Mn on Si's site in 3C-SiC (F-43m) (charge +1, 2 unpaired electrons) was studied in DFT (r2SCAN), where its off-center displacement of Mn equals 0.00 Å.

Within LAK on r²SCAN geometries, an O atom (bonded to 3 Ga and 1 Zn; to 2 Ga and 2 Zn without the defect; 3.97 Å from the defect) at an O vacancy holding one H (charge -1; as H on metal; the missing O was bonded to 3 Ga; nearest metals Ga at 1.8 Å, Ga at 2.0 Å, Ga at 2.3 Å, In at 2.8 Å and Ga at 2.9 Å) in amorphous indium gallium zinc oxide with an atomic ratio of In:Ga:Zn = 1:4:1 (remark: such values missed their lab check; a learned potential made the glass; metals trap two of the electrons, and in HSE06 such forms are almost never as stable as charge +1; includes a lasting rearrangement of the glass) is found to have a ¹⁷O quadrupolar coupling constant C_Q of -3.14 MHz.

the aqueous reaction H2O2 + [Al(OH)3(NH2)]⁻ → NH3 + [Al(OH)3(OOH)]⁻ (undissociated molecules at 1 mol/L in pure water, no explicit solvent) was studied in DLPNO-CCSD(T)/CBS//B3LYP-D4 plus ωB97M-V/SMD solvation (remark: checked against only a few measurements), where its ΔG_rxn at 25 °C equals -70.2 kJ/mol.

CHI⁻(g) → CI⁻(g) + H(g) was studied in ωB97M-V//ωB97X-D3(BJ) (remark: not checked against measurements), where its E_diss at 0 K equals 3.45 eV.

Within DFT (r2SCAN), an In atom (bonded to 5 O; 3.99 Å from the defect) (the lower in coupling of 2 such) at an O vacancy (charge 0; the missing O was bonded to 4 In; nearest metals In at 2.0 Å, In at 2.0 Å, In at 2.4 Å, In at 2.7 Å and In at 4.0 Å) in amorphous In2O3 (remark: such values missed their lab check, which had only other elements; a learned potential made the glass; it may ionize in a larger cell) is found to have a ¹¹⁵In quadrupolar coupling constant C_Q of -181 MHz and an asymmetry parameter of the nuclear quadrupole interaction of 0.47.

Within r²SCAN ΔSCF on r²SCAN+rVV10 geometries, a Cl atom (in Cl4Ta; bonded to Ta; one of 3 alike) of reacted TaCl5 (split into Cl4Ta (on Si) and Cl (on Si)) on bare Si(100) p(2×2) surface with tilted dimers (0.85 nm⁻² coverage) (remark: not checked against measurements; other products may be lower; less sure, as electrons probably drifted into a level that the hole pulls down) is found to have a Cl 2p3/2 core-electron binding energy (CEBE) shift referenced to the mean CEBE of the inequivalent Cl atoms attached to Ta in an isolated TaCl5 molecule of -1.83 eV and a final-state (screening) part of the Cl 2p3/2 shift (relative to Cl bonded to Ta in gaseous TaCl5, the mean over its unlike such atoms) of -1.98 eV.

The reaction H2(g) + CH3* → H* + CH4(g) (exchange with a surface group; the molecule's H atom bonds to the surface group's C atom, and the rest of the molecule stays on the surface) at a surface Ga atom at the trench's edge on β2 phase of the otherwise clean GaAs(001)-(2×4) surface (H bonded to a neighbouring As, A = 2.55 nm² per cell) was studied in RPBE//r²SCAN+rVV10 (remark: not checked against measurements), where its Ea (relative to the adsorbed state) equals 2.30 eV, its energy of the transition state above the separated reactants equals 2.36 eV, its Ea,rev (from adsorbed products) equals 2.66 eV and its overall energy barrier including desorption (largest rise from any state to a later one) equals 2.36 eV.

the gas-phase reaction TaCl5 → TaCl4 + Cl was studied in r²SCAN-D4//PBE0-D3(BJ), where its bond dissociation enthalpy at 298 K equals 364.2 kJ/mol.

The initial uptake of dicarbonyl(methylcyclopentadienyl)(nitrosyl)molybdenum with no inhibitor on clean Mo(110) vs. a-Si3N4, σ(NH2) = 4.3 nm⁻², σ(NH) = 4.3 nm⁻² (10 Pa precursor partial pressure) was studied in transition-state theory on rev-vdW-DF2//r²SCAN+rVV10 (no better than guessing on published processes) (remark: this method missed its lab check on sticking probabilities; first steps on ideal surfaces, not a film's selectivity; one patch of a glass that a learned potential made; the slab has a lower form; this approach missed its lab check on selectivity; uptake on Mo(110) may be too high), where its log10 of the uptake rate ratio of Mo(110) to Si3N4 at 150 °C equals 12.9, its log10 of the uptake rate ratio of Mo(110) to Si3N4 at 250 °C equals 11.5 and its log10 of the uptake rate ratio of Mo(110) to Si3N4 at 350 °C equals 10.5.

An O atom (bonded to 1 In, 1 Ga and 2 Zn; 3.50 Å from the defect) at an O vacancy (charge +2; the missing O was bonded to 2 In, 1 Ga and 1 Zn; nearest metals Ga at 2.1 Å, In at 2.4 Å, Zn at 2.6 Å, In at 2.8 Å and Zn at 3.2 Å) in amorphous InGaZnO4 was studied in DFT (r2SCAN) (remark: such values missed their lab check; a learned potential made the glass; includes a lasting rearrangement of the glass), where its ¹⁷O quadrupolar coupling constant C_Q equals 3.10 MHz and its asymmetry parameter of the nuclear quadrupole interaction equals 0.86.

Within RPBE//rev-vdW-DF2, the dissociation of adsorbed CH3NH into adsorbed CH3 and NH on the Si-terminated (112) surface of tetragonal MoSi2 is found to have a forward activation barrier from the adsorbed reactant of 2.41 eV.

Within r²SCAN-D4/SMD//B3LYP-D4 with no outer waters, the aqueous equilibrium [Ga(H3SiO4)(H2O)5]²⁺ + H3SiO4⁻ ⇌ [Ga(H3SiO4)2(H2O)4]⁺ + H2O (ligand, in any protonation state: silicate) (remark: the same calculation in ωB97M-V/SMD missed its lab check; the method's mean absolute error on like measurements is 8.8 log units) is found to have a log10 of the complex formation constant at 25 °C of 17.2.

Within ωB97M-V//r²SCAN+rVV10, the reaction HfCl4 → HfCl3* + Cl* (dissociative adsorption) on AlN(10-10) surface, no adsorbates or surface termination groups (A = 0.93 nm² per surface cell) (remark: not checked against measurements) is found to have a reactant adsorption energy (negative if bound) of -5.31 eV.

Within r²SCAN on r²SCAN+rVV10 geometries, a surface Rh atom (bonded to 9 Rh, and to Cl of the adsorbate; level with the adsorbate-free surface's top heavy atom; one of 6 alike) beside the adsorbed product of the step MoO2Cl* → MoO2* + Cl* (earlier: MoO2Cl2 dissociates at its bond to Cl) on bare Rh(111) slab (1.01 nm⁻² coverage) (remark: the product may have lower forms) is found to have a ground-state Bader charge of Rh of 0.09 e, a Bader charge of Rh with the core hole (hole charge included) of -0.04 e and a range of initial-state Rh 3d5/2 core-level shifts among like atoms (max − min) of 0.10 eV.

N on O's site in amorphous In-Ga-Zn oxide (In:Ga:Zn = 2:1:2) (at an O site originally bonded to Ga at 1.94 Å, Zn at 1.98 Å, Zn at 1.99 Å, In at 2.22 Å, Fermi level at the conduction band minimum, against ½N2 and ½O2) was studied in HISS (remark: a learned potential made the glass; not checked against measurements, and a related check on crystals missed; one site in one model; includes a lasting rearrangement of the glass), where its formation energy in charge state +1 equals 6.09 eV.

a substrate-free ZrO2 film with a thickness of 6 cation layers, cut parallel to the (001) plane of the polar Pca21 crystal (polar axis: c, cell: 1×2 (53 Å²), adsorbates per cell: 2 OH⁻ on the positive face and 2 H⁺ on the negative, doping per cell: 1 Ge_Zr, dopant position: outermost cation layer of the negative face) was studied in one-shot HSE06 on r²SCAN+rVV10 orbitals and geometries (remark: not checked against measurements; sensitive to the arrangement of H; the k-mesh can miss a band edge), where its IE (positive polar face) equals 7.52 eV, its IP (P⁻ surface) equals 7.59 eV, its electron affinity E_vac − EC on the side with positive bound polarization charge equals 2.22 eV, its electron affinity χ of the negatively poled surface equals 2.29 eV and its calculated band gap (counting any surface states) equals 5.30 eV.

Within rev-vdW-DF2//PBE0-D3(BJ), the gas-phase reaction Al(N(CH3)2)2(Me-amd) → Al(CH3NC(CH2)NCH3)(N(CH3)2) + HN(CH3)2 (Me-amd: N,N'-dimethylacetamidinate) (remark: the same calculation in ωB97M-V missed its lab check on main-group barriers; the saddle lies below the separated products) is found to have an enthalpy barrier at 298 K for one step of 149.2 kJ/mol.

The mean line of the regular Si atoms inside the Si in a stack of SiO2 on Si(001) was studied in PBEsol ΔSCF on HSE06 geometries (remark: one small model of the interface), where its XPS binding energy of Si 2p with respect to the silicon valence band edge, calibrated to a single experimental line equals 99.62 eV.

A Hf atom (bonded to 7 O at 1.98 to 2.32 Å; 7.1 Å into the amorphous HfSiO4 from the interface) in a stack of HfSiO4 layer on the (001) surface of silicon was studied in r²SCAN ΔSCF on HSE06 geometries (remark: atoms' shifts narrowly missed their lab check; one small model of the interface; a final state kept from drawing electrons into an empty level; the frozen core made Hf's shifts 21% too large in test molecules), where its EB − ⟨EB⟩ for Hf 4f (average taken inside the amorphous HfSiO4) equals 0.00 eV.

the reaction of H2O2 with GeH3(GeH3) in water to give H2O and GeH2(OH)(GeH3) (non-ionized species at 1 mol·L⁻¹ in pure water, solvent not modeled explicitly) was studied in ωB97M-V/SMD//B3LYP-D4 (remark: checked against only a few measurements), where its ΔG_rxn at 25 °C equals -353.4 kJ/mol and its electronic reaction energy ΔE equals -370.2 kJ/mol.

Within hybrid DFT (HSE06), interstitial F in amorphous Ga-Zn-O with an Ga/Zn atomic ratio of 1/5 (fluoride site in the -1 state, F bound to 2 Zn (1.98, 2.08 Å), EF at the CB edge, ref. ½F2) (remark: a learned potential made the glass; not checked against measurements; one site in one model) is found to have a formation energy in charge state -1 of -3.08 eV.

octafluorocyclobutane adsorbed on α-cristobalite SiO2(101) with 4.9 Si-CH3 per nm² (coverage 0.61 per nm², intact) was studied in HSE06-D3//r²SCAN+rVV10 (remark: not checked against measurements), where its E_slab+ads − E_slab − E_ads,free equals -0.23 eV.

Within PBEsol + Landauer transport, the fcc Cu(111) / 45.2 O atoms per nm² / fcc Cu(111) junction (listed from the bottom up, close-packed rows parallel, the two leads aligned) (remark: the same calculation in r2SCAN missed its lab check on sharp joins of pure metals; an idealized interface; its magnetic state is unsure; a lower structure may exist) is found to have a RA of 12.0 fΩ m², a mean reflection coefficient for electrons of 93.0 % and a specific Landauer conductance (per unit area) of 0.07775 ×10¹⁵ S/m².

Within r²SCAN+rVV10, the reaction HfCpCl3 → HfCl3* + C5H5* (HfCpCl3 = trichloro(cyclopentadienyl)hafnium) on Pt(111) (clean surface) (A = 1.07 nm² per cell) (remark: not checked against measurements; its electronic state is in doubt) is found to have a reaction energy from the separated reactants to the adsorbed products of -3.54 eV.

Within rev-vdW-DF2, splitting of chemisorbed PH2 into adsorbed PH and a hydrogen adatom on Si-terminated CoSi2(111) (remark: not checked against measurements) is found to have a ΔEr (each adsorbed species calculated separately) of -0.20 eV.

Within scalar-relativistic CCSD(T), a free pair of neutral aluminum and copper atoms (pair energy minus the sum of the isolated-atom energies, lowest state found) (remark: not checked against measurements) is found to have a V(r = 0.2 Å) of 7200.4 eV, a V(r = 0.25 Å) of 4577.5 eV, a V(r = 0.3 Å) of 2987.5 eV, a V(r = 0.35 Å) of 2021.7 eV, a V(r = 0.4 Å) of 1411.7 eV and a V(r = 0.45 Å) of 1011.4 eV.

An O atom (bonded to 3 In; 1.54 Å from the defect) at an O vacancy holding two H (charge +2; as one H on metal and a hydroxyl; the missing O was bonded to 3 In and 1 Ga; nearest metals In at 2.1 Å, Ga at 2.1 Å, In at 2.4 Å, In at 2.6 Å and In at 3.3 Å) in amorphous In-Ga oxide (In:Ga = 2:1) was studied in DFT (r2SCAN) (remark: not checked against measurements; a learned potential made the glass; without the cell's charged background, about 0.2 eV higher per unit of positive charge; with the core hole its sign may differ), where its initial-state contribution to the O 1s binding energy shift from the average over O atoms in the defect-free film equals -0.10 eV and its initial-state contribution to the O 1s binding energy shift, referenced to the same atom with no defect present equals 0.29 eV.

the gas-phase dissociation i-C3F7OCH3⁺ → CF3CF(O)CF3 + CH3⁺ (parent molecule: heptafluoroisopropyl methyl ether) was studied in ωB97M-V//ωB97X-D3(BJ) (remark: not checked against measurements), where its E_diss at 0 K equals 2.58 eV.

a substrate-free ZrO2 film with a thickness of 6 cation layers, cut parallel to the (001) plane of the polar Pca21 crystal (polar c axis, 1×2 supercell, 2 OH⁻ adsorbed on the positive surface and as many H⁺ on the negative surface per 53 Å² cell) was studied in HSE06 on r²SCAN+rVV10 geometries (remark: this method missed its lab check; sensitive to the arrangement of H; the k-mesh can miss a band edge), where its ionization energy (IE) from the bulk VBM at the face with positive polarization charge equals 7.49 eV and its ionisation energy from the bulk band edge (polarisation's negative face) equals 6.48 eV.

Within RPBE//rev-vdW-DF2, the reaction SiFI3* → SiFI2* + I* on Si-terminated C54-TiSi2(111) (remark: the reactant is unbound in this method, so this means little) is found to have a forward activation barrier from the adsorbed reactant of 0.17 eV.

interstitial hydrogen in amorphous indium gallium zinc oxide (In:Ga:Zn = 1:3:6) (q = -1, H–Zn = 1.68 Å, H–Ga = 1.89 Å, nearest O at 2.42 Å from H) was studied in DFT (r2SCAN) (remark: a learned potential made the glass; this method's wavenumbers just missed their lab check), where its maximum harmonic vibrational wavenumber of H equals 1475 1/cm and its Bader atomic charge of H equals -0.49 e.

the complexation reaction [MoO2(OH)2(H2O)] + C2H6O2 ⇌ [MoO2(C2H5O2)(OH)(H2O)] + H2O in aqueous medium (ligand, in any protonation state: ethylene glycol) was studied in ωB97M-V/SMD//B3LYP-D4 with 12 explicit outer waters (remark: not checked against measurements, and ωB97M-V/SMD's mean absolute error on binding constants is 1.8 log units), where its log K at 25 °C equals 5.6 and its standard Gibbs free energy of reaction at 25 °C equals -32.1 kJ/mol.